Computed values

rhombohedral barium titanate, Mo in an interstitial position by HSE06 -> nearest-neighbour distance d_NN of Mo (neighbour: O), charge +2 2.03 Å, nearest-neighbour distance d_NN of Mo (neighbour: O), charge +1 2.05 Å, nearest-neighbour distance d_NN of Mo (neighbour: O), charge -1 2.06 Å